With DFT-r2SCAN, we obtain for a MnSi/a-ZrO2 stack (remark: a learned potential made the glass; this method failed a lab check: effective work function on HfO₂) an effective work function of 4.07 eV.